Calculated properties

HSE06 on r2SCAN+rVV10 geometries gives strontium- and silicon-codoped wurtzite AlN, with 12.5% and 12.5% of cation sites occupied, respectively (stress-free, one quasi-random Al36Sr6Si6N48 cell, uniform polarization reversal through the layered hexagonal structure) (remark: not checked against measurements) a ΔEsw (switching barrier) of 344.5 meV per formula unit.
PBE0-D3(BJ)//ωB97X-D3(BJ) gives the gas-phase dissociative electron attachment e⁻ + PH(NEt2)2 → PH(NEt2)⁻ + NEt2 (remark: not checked against measurements) a reaction threshold energy from thermochemistry at 0 K of 2.00 eV.
r2SCAN on r2SCAN+rVV10 geometries gives a C atom (bonded to 3 H and Al; C-Al 2.00 Å; one of 2 alike) of intact adsorbed AlMe3 on NH₂/H-terminated AlN(101̄0) (one NH₂ on each top-layer Al, one H on each top-layer N) (coverage 1.08 per nm²) a Bader charge on C in the ground state of -0.63 e, a C Bader charge (core-hole state, incl. hole charge) of -1.32 e and a change in adsorbate Bader electron population from the ground state to the core-hole state (overestimates electron transfer) of 0.10.
r2SCAN+rVV10 predicts that the etch step I(g) → I (on its neighbour Ge), with the surface's Ge-Ge (the named bond) parted, and Ge-H formed (the first reaction of I• near the Ge-Ge dimer bond of (*Ge)2(*GeH)GeI) on Ge(100)-(2×1) surface with every surface dimer terminated by one H per atom (1.28 nm² cell) (remark: this method missed its lab check on barriers; a barrierless path may exist; another bond may react more easily; semilocal DFT tends to lower or remove radicals' barriers) has an E(TS) − E(adsorbed state) of 0.11 eV.
r2SCAN+rVV10 gives a wurtzite Al₀.₆₇Sc₀.₃₃N(0001) thin-film capacitor with its top and bottom Pt(111) electrodes shorted together (8 cation planes thick, ordered alloy with zigzag chains of the rarer cation, fcc Pt strained to fit the film, abrupt single-domain model, with W in place of the metal of the electrode's first plane at its top interface, polarized away from the top interface, planes counted from the interface that the polarization points away from) (remark: not checked against measurements) a mean net Bader charge on the cations of cation layer 1 of 2.17 e, a mean net Bader charge on the cations of cation layer 2 of 2.23 e, a mean net Bader charge on the cations of cation layer 3 of 2.23 e, a mean net Bader charge on the cations of cation layer 4 of 2.22 e, a mean net Bader charge on the cations of cation layer 5 of 2.22 e and a mean net Bader charge on the cations of cation layer 6 of 2.23 e.
r2SCAN on r2SCAN+rVV10 geometries gives a surface Hf atom (bonded to 3 O and 4 F, and to O of the adsorbate; 2.2 Å below the adsorbate-free surface's top heavy atom) beside intact adsorbed dicobalt hexacarbonyl tert-butylacetylene on monoclinic HfO₂(1̄11) fluorinated to 18.3 F atoms/nm² (coverage 0.76 per nm²) (remark: the surface is metastable, as it has a lower form; a bond of the surface opens) a Bader charge on Hf in the ground state of 2.72 e.
RPBE gives Na-doped Cu Σ5 (310)[001] symmetric tilt grain boundary (fcc) (one solute atom per 0.81 nm²) (remark: only its sign in r2SCAN was checked against measurements) a Rice-Wang change in work of separation per solute atom, solute left in its as-cleaved position (negative if embrittling) of -0.72 eV.
r2SCAN with semicore states gives an O atom (bonded to 2 In and 1 Zn at 1.96 to 2.06 Å) in amorphous indium-zinc oxide (1:2 In:Zn) (defect-free, quenched sample 5) (remark: such values missed their lab check; a learned potential made the glass) a ¹⁷O C_Q of 4.26 MHz.
rev-vdW-DF2 gives CO adsorbed on Al-terminated γ-TiAl(110) precovered with 17.5 Al per nm² (1.37 nm² cell) a net charge of the adsorbed species by Bader analysis of -2.99 e, a work-function difference between the surface with and without the adsorbate of -0.07 eV and a highest harmonic wavenumber of the adsorbate of 673 cm⁻¹.
HSE06 predicts that a Ru substitutional on Ti in tetragonal TiSrO₃ (No. 140) (net spin 1 μB at charge -1 and 0 μB at charge -2) (remark: depends on the cell's size; may include a distortion of the host itself; such energies were too low in their lab check) has a vertical optical transition energy for electron ionization at q = -2 of 1.26 eV and an Eem for hole capture at q = -2 (vertical, if radiative) of 2.10 eV.
G0W0@ωB97X-D3(BJ)//ωB97X-D3(BJ) predicts that gaseous MgCl(NHtBu) (name: (tert-butylamido)chloromagnesium) (remark: not checked against measurements) has a binding energy of the occupied level numbered 8 from the HOMO, degenerate sets counted once of 14.0 eV, a binding energy of the occupied level numbered 9 from the HOMO, degenerate sets counted once of 14.5 eV, a binding energy of the occupied level numbered 10 from the HOMO, degenerate sets counted once of 15.4 eV, a binding energy of the occupied level numbered 11 from the HOMO, degenerate sets counted once of 15.8 eV, a binding energy of the occupied level numbered 12 from the HOMO, degenerate sets counted once of 16.3 eV and a binding energy of the occupied level numbered 13 from the HOMO, degenerate sets counted once of 18.4 eV.
HISS predicts that a V_N–F complex near the Si₃N₄/polar GaN interface (1.4 Å into the amorphous Si3N4 from interface 2, the N face, (000-1), of GaN against Si3N4) (remark: one site in one model; shallow levels aren't counted) has a stable charge state at the VBM of GaN of 2 e and a q (EF at GaN CBM) of 0.00 e.
LAK on r2SCAN geometries gives an In atom (bonded to 5 O at 2.07 to 2.30 Å) in amorphous In-Ga-Zn-O (In:Ga:Zn = 3:2:1) (defect-free, quenched sample 6) (remark: such values missed their lab check, which had only other elements; a learned potential made the glass) an indium-115 quadrupolar coupling C_Q of 226 MHz.
PBEsol on r2SCAN+rVV10 geometries predicts that an Y_Hf–V_O pair at the 180° domain wall lying in the (110) plane of the polar o-phase (Pca2₁) of Hf₀.₅Zr₀.₅O₂ (with the tetragonal pattern reversed and the polar layers in register, cations ordered in planes that alternate along c, charge +1, defect at (0, 0, 0) and (0.25, -0.25, 0.25) of the non-polar parent's cell, 3-fold O site, one defect per 74 Å² of wall, wall moving with oxygen crossing the cation plane) (remark: not checked against measurements; depends on the cell's width; a lower path may be missing; an upper bound; uncorrected for its images' field, which can attract the wall) has a ΔE‡ of the domain-wall step through the defect, easier direction of 0.222 eV, an energy barrier for the domain wall to step through the defect in the harder direction of 1.036 eV, an overall energy barrier for the domain wall to pass the defect, easier direction of 1.174 eV and a ΔE_barrier for the DW to pass the defect, overall, harder direction of 1.174 eV.
RPBE on rescaled r2SCAN geometries gives an unsupported (0001) film with a thickness of 1.05 nm, made of VSi₂ (No. 180) (5 atomic layers) (remark: this method missed its lab check on elements' work functions) a workfunction ϕ of 3.96 eV.
HSE06 on r2SCAN+rVV10 geometries gives Mg:Hf₀.₇₅Zr₀.₂₅O₂ in the non-polar Pbcn phase, with Mg on 6.25% of cation sites and compensating V_O on 3.12% of O sites (stress-free, one quasi-random Hf23Zr7Mg2O62 cell) (remark: not checked against measurements) an E − E_Pca2_1 of 41.5 meV per formula unit.
LDA predicts that an α-In₂Se₃-type In₂Te₃ monolayer (uniform polarization reversal at fixed lattice) (remark: not checked against measurements; the gap closes away from the polar form, so it's sensitive to the k-mesh) has a switching energy barrier of 42.06 meV per 5-atom cell.
r2SCAN+rVV10 gives layered hexagonal (held flat) AlN with Mg on 25% of the cation sites and Zr on 25% of the cation sites, with the dopants filling whole columns along c (stress-free, Al24Mg12Zr12N48 cell) (remark: not checked against measurements) a unit-cell dimension a of 3.458 Å and a c of 4.440 Å.
rev-vdW-DF2 predicts that adsorbed MoO₂ on the (321) surface of molybdenum (1.11 nm² cell) (remark: not checked against measurements; at best metastable in rev-vdW-DF2) has a coverage-averaged adsorption energy at 9.0/nm², per adsorbate, negative when stable of -6.43 eV and a coverage-averaged adsorption energy at 10.8/nm², per adsorbate, negative when stable of -5.61 eV.
HSE06 gives Bi on In's site in zinc-blende InP (F-43m) (in its lowest form at each charge) a hydrostatic strain-induced shift in formation energy for charge state q = +2 at ΔV/V = -1.5%, with EF at the valence band maximum of 78 meV, a hydrostatic strain-induced shift in formation energy for charge state q = +2 at ΔV/V = +1.5%, with EF at the valence band maximum of -75 meV, a change in defect formation energy at -2% biaxial strain in the (001) plane for charge state +2, with the Fermi level at the VBM of 240 meV, a change in defect formation energy at +2% biaxial strain in the (001) plane for charge state +2, with the Fermi level at the VBM of 156 meV, a ΔE^f (q = +2, EF = Ev, σ ∥ [110], ε = -1%) of 126 meV and a ΔE^f (q = +2, EF = Ev, σ ∥ [110], ε = +1%) of 41 meV.
r2SCAN+rVV10 gives the etch step (*O)3Si(CH3) + HF(g) + HF(g) → (*O)2SiF(CH3) + *OH + HF(g) (HF breaking the Si-O back bond, with a second HF as the proton's relay) on α-cristobalite SiO₂(101) with 4.9 Si-CH₃ per nm² (1.63 nm² cell) a ΔZPE for co-adsorption of both molecules prior to reaction of 0.16 eV and a ΔE_ZPE (separated reactants → separated products) of 0.13 eV.
r2SCAN+rVV10 gives an antiparallel bilayer of MgCl2 on PtSe2 with its upper layer shifted 5/12 of the cell's long diagonal from AbC CbA stacking (sites lettered from the bottom, anions in capitals, strained to a common lattice, AbC AcB is at 1/3) (remark: not checked against measurements) a total energy relative to the AbC AcB stacking of 6.36 meV per unit cell, a vdW gap d_vdW (atomic plane to atomic plane) of 3.275 Å and a potential step ΔV (upper minus lower vacuum) of 161.1 mV.
harmonic transition-state theory on r2SCAN+rVV10//rev-vdW-DF2 gives the reaction tmeda* → CH3N(CH2)CH2CH2N(CH3)CH3* + H* on Al-terminated Ni2Al3(10-11) (tmeda: tetramethylethylenediamine) (remark: the same calculation in rev-vdW-DF2 missed its lab check on barriers) a log10 k_fwd (s⁻¹) at 200 °C of 0.4, a log10 k_fwd (s⁻¹) at 300 °C of 2.6, a log10 k_fwd (s⁻¹) at 400 °C of 4.1, a log10 kb (s⁻¹ per site, unit coverages) at 300 °C of -3.6 and a log10 of the reactive uptake coefficient per gas-surface collision at T = 300 °C of -2.1.
DD-PBE0 on HSE06 geometries gives a Ni substitutional on Ge in rutile GeO₂ (charge -1, spin 1/2, about D2h symmetry, nucleus: Ni with 6 O at 1.88 to 2.00 Å, part of the defect and with the most spin) (remark: not checked against measurements) a ⁶¹Ni quadrupole coupling constant of -58.6 MHz.